Within HSE06 ΔSCF, a Si atom (bonded to 3 O at 1.59 to 1.62 Å and 1 N at 1.70 Å; bonded to the added O; 1.1 Å into the amorphous Si4O5N2 from the interface) at interstitial O (charge 0; 0.5 Å into the Si from the interface) in a stack of Si₄O₅N₂/Si(001) (remark: atoms' shifts narrowly missed their lab check; one small model of the interface; the frozen core made Si's shifts 12% too large in test molecules; includes this model's interface dipole) is found to have a core-level Si 2p binding-energy shift (relative to the mean line inside the Si without the defect) of 2.73 eV. A Si atom (bonded to 1 S at 2.15 Å and 3 Si at 2.30 to 2.36 Å; bonded to the added S; 0.9 Å into the Si from the interface) at a Si dangling bond (backed by three Si, a centre of the Pb family) with added SH (charge 0; 0.3 Å into the amorphous SiO2 from the interface) in a stack of SiO₂/Si(001) stack (structure 3) was studied in r2SCAN ΔSCF on HSE06 geometries (remark: atoms' shifts narrowly missed their lab check; one small model of the interface; the frozen core made Si's shifts 12% too large in test molecules), where its core-level Si 2p binding-energy shift (relative to the mean line inside the Si without the defect) equals 0.34 eV. Within r2SCAN ΔSCF on HSE06 geometries, a Si atom (bonded to 3 N at 1.80 to 2.12 Å; 3.4 Å from the defect's centre; 6.3 Å into the amorphous Si3N4 from the other interface) at an N vacancy (charge -2; spin moment 1 μB; 4.6 Å into the amorphous Si3N4 from the interface) in a stack of SiO₂/Si₃N₄ interface (remark: atoms' shifts narrowly missed their lab check; one small model of the interface; the mean of any spin-split line; atoms move off their sites; the frozen core made Si's shifts 12% too large in test molecules) is found to have a core-level Si 2p binding-energy shift (relative to the mean line inside the amorphous Si3N4 without the defect) of -2.60 eV. F on O's site next to Si on Ge's site in alpha-quartz GeO2 (P3121) (charge +1, atom: Si with 1 F at 1.59 Å and 3 O at 1.62 Å, part of the defect) was studied in HSE06 ΔSCF on r2SCAN geometries (remark: such values missed their lab check; the frozen core may make Si's shifts 10 to 20% too large), where its core-level Si 2p binding-energy shift (relative to Si on Ge's site at charge 0) equals 0.79 eV. A Si atom (bonded to 4 O at 1.57 to 1.65 Å; 3.5 Å from the defect's centre; 0.9 Å into the amorphous SiO2 from the interface) at an O vacancy with 2 Al in place of Hf and Zr beside it (charge 0; 1.1 Å into the orthorhombic Hf0.5Zr0.5O2 from the interface) in a stack of Hf₀.₅Zr₀.₅O₂ (orthorhombic, (100) orientation) on SiO₂ (amorphous) was studied in r2SCAN ΔSCF on HSE06 geometries (remark: atoms' shifts narrowly missed their lab check; one small model of the interface; the alloy is an ordered stand-in; the frozen core made Si's shifts 12% too large in test molecules), where its core-level Si 2p binding-energy shift (relative to the mean line inside the amorphous SiO2 without the defect) equals 0.13 eV. Within HSE06 ΔSCF, a Si atom (bonded to 4 O at 1.60 to 1.73 Å; 2.3 Å from the defect's centre; 1.1 Å into the amorphous SiO2 from the Si/SiO2 interface at the channel's lower face) at interstitial H (charge +1; 1.5 Å into the amorphous SiO2 from the Si/SiO2 interface at the channel's lower face) in a stack of HfO₂/SiO₂ gate stack on Si(110) (remark: atoms' shifts narrowly missed their lab check; one small model of the interface; the frozen core made Si's shifts 12% too large in test molecules; includes this model's interface dipole) is found to have a core-level Si 2p binding-energy shift (relative to the mean line inside the Si without the defect) of 4.42 eV. A Si atom (bonded to 4 N at 1.70 to 1.89 Å; 2.8 Å from the defect's centre; 2.2 Å into the amorphous Si3N4 from the interface at the Ga face (0001) of GaN) at an N dangling bond (backed by two Si) (charge 0; spin moment 1 μB; 3.3 Å into the amorphous Si3N4 from the interface at the Ga face (0001) of GaN) in a stack of polar-oriented GaN with Si₃N₄ overlayers was studied in HSE06 ΔSCF (remark: atoms' shifts narrowly missed their lab check; one small model of the interface; the mean of any spin-split line; the frozen core made Si's shifts 12% too large in test molecules), where its core-level Si 2p binding-energy shift (relative to the mean line inside the amorphous Si3N4 without the defect) equals 0.21 eV. Within PBEsol ΔSCF on HSE06 geometries, a Si atom (bonded to 3 O at 1.60 to 1.66 Å and 1 C at 1.91 Å; 4.6 Å from the defect's centre; 0.8 Å into the amorphous SiO2 from the interface) at interstitial H (charge +1; at the interface) in a stack of nitrided SiO2 on 4H-SiC(11-20) (remark: atoms' shifts narrowly missed their lab check; one small model of the interface; the frozen core made Si's shifts 12% too large in test molecules; includes this model's interface dipole) is found to have a core-level Si 2p binding-energy shift (relative to the mean line inside the 4H-SiC without the defect) of 2.24 eV, an initial-state part of the Si 2p shift (relative to the mean line inside the 4H-SiC without the defect) of 1.39 eV and a final-state (screening) part of the Si 2p shift (relative to the mean line inside the 4H-SiC without the defect) of 0.85 eV. A Si atom (bonded to 3 O at 1.58 to 1.60 Å and 1 F at 1.68 Å; bonded to the added F; 2.0 Å into the amorphous SiO2 from the interface at the Ga face (0001) of GaN) at an O vacancy with added F (charge +1; 1.0 Å into the amorphous SiO2 from the interface at the Ga face (0001) of GaN) in a stack of SiO2 on the polar faces of GaN was studied in r2SCAN ΔSCF on HSE06 geometries (remark: atoms' shifts narrowly missed their lab check; one small model of the interface; the frozen core made Si's shifts 12% too large in test molecules), where its core-level Si 2p binding-energy shift (relative to the mean line inside the amorphous SiO2 without the defect) equals 0.66 eV. Within r2SCAN ΔSCF, the Si_Hf–Si_Hf complex in hafnium silicate (HfSiO₄) (I4₁/amd) (charge 0, atom: Si with 5 O at 1.69 to 1.88 Å, part of the defect) (remark: such values missed their lab check; the frozen core may make Si's shifts 10 to 20% too large) is found to have a core-level Si 2p binding-energy shift (relative to the perfect crystal) of 1.87 eV, an initial-state part of the Si 2p shift (relative to the perfect crystal) of 1.98 eV and a final-state (screening) part of the Si 2p shift (relative to the perfect crystal) of -0.11 eV. The Si_Zr–Si_Zr complex in baddeleyite (zirconia) (charge 0, atom: Si with 6 O at 1.76 to 1.88 Å, part of the defect) was studied in r2SCAN ΔSCF (remark: such values missed their lab check; the frozen core may make Si's shifts 10 to 20% too large), where its core-level Si 2p binding-energy shift (relative to Si on Zr's site at charge 0) equals 0.19 eV, its initial-state part of the Si 2p shift (relative to Si on Zr's site at charge 0) equals 0.43 eV and its final-state (screening) part of the Si 2p shift (relative to Si on Zr's site at charge 0) equals -0.24 eV. A Si atom (bonded to 3 O at 1.59 to 1.90 Å and 1 Si at 2.35 Å; bonded to the added O; at the Si0.75Ge0.25/SiO2 interface at the channel's upper face) at a Si dangling bond (backed by one Ge, one O and one Si) with added O (charge +1; 0.2 Å into the Si0.75Ge0.25 from the Si0.75Ge0.25/SiO2 interface at the channel's upper face) in a stack of HfO₂/SiO₂ on Si₀.₇₅Ge₀.₂₅(001) pseudomorphically strained to Si was studied in HSE06 ΔSCF (remark: atoms' shifts narrowly missed their lab check; one small model of the interface; the alloy is an ordered stand-in; the defect has rebonded away from its first site; the frozen core made Si's shifts 12% too large in test molecules), where its core-level Si 2p binding-energy shift (relative to the mean line inside the Si0.75Ge0.25 without the defect) equals 3.08 eV.